When a sheet of Bi2S3 (two layers, turned 180°, S over S) is calculated with HSE06@PBE, the electron affinity χ is 5.1 eV. When Cu4O2SeS [P2] (1 + 1 superlattice) is calculated with DFT-PBEsol, the formation energy from the elements is -0.3 eV/atom. We ran DFT-PBE on Cu2TlInS4 [I-4] and found that its formation energy from the elements is -0.4 eV/atom. We ran PET-OMat-S (machine-learned potential) on CsSnI2Br [Pmmm] and found that its formation energy from the elements is -1.1 eV/atom.